Calculated properties

amorphous HfSiO4, B_{i}, site-averaged by HSE06 (remark: this method missed its lab check; a learned potential made the glass; only 2 of 6 sites gave a value) → vertical level above valence band (charge +2 to +1) 4.60 eV, vertical level below conduction band (charge +2 to +1) 1.26 eV
amorphous arsenic-selenium (21 at.% As and 79 at.% Se) by r²SCAN+rVV10 (remark: a learned potential made the glass) → density 4.270 g/cm³, Young's modulus 12.943 GPa, mean coordination 2.203, mean bond length 2.396 Å, formation energy 0.030 eV/atom
amorphous Ta79La14Al7 oxide by r²SCAN+rVV10 (remark: a learned potential made the glass) → Cahill-Pohl minimum thermal conductivity at 300 K 0.73 W/(m K), Cahill-Pohl minimum thermal conductivity at high temperature 0.78 W/(m K), longitudinal speed of sound 3.98 km/s, transverse speed of sound 2.14 km/s
amorphous SiB2C2.263 (density 2.527 g/cm³) by r²SCAN+rVV10 (remark: a learned potential made the glass) → electronic dielectric constant 8.82, static dielectric constant 12.8
amorphous Al49Zr20K17B14 oxide by r²SCAN (remark: a learned potential made the glass) → static dielectric constant 8.968
amorphous germanium-silicon-tellurium-selenium (31 at.% Ge, 22 at.% Si, 30 at.% Te and 17 at.% Se) by r²SCAN+rVV10 (remark: a learned potential made the glass) → harmonic heat capacity (500 K) 0.301 J/(g K), harmonic heat capacity (600 K) 0.304 J/(g K)
amorphous SiC3.545 (density 2.014 g/cm³) by r²SCAN+rVV10 (remark: a learned potential made the glass; this method failed its lab check; its conductivities tend to be low) → Allen-Feldman thermal conductivity (600 K) 1.30 W/(m K)
amorphous Bi16Nb15Te69 oxide by r²SCAN+rVV10 (remark: a learned potential made the glass; this method failed its lab check; its conductivities tend to be low) → Allen-Feldman thermal conductivity (100 K) 0.299 W/(m K), Allen-Feldman thermal conductivity (150 K) 0.388 W/(m K), Allen-Feldman thermal conductivity (200 K) 0.450 W/(m K), Allen-Feldman thermal conductivity (250 K) 0.495 W/(m K), Allen-Feldman thermal conductivity (400 K) 0.570 W/(m K), Allen-Feldman thermal conductivity (500 K) 0.594 W/(m K)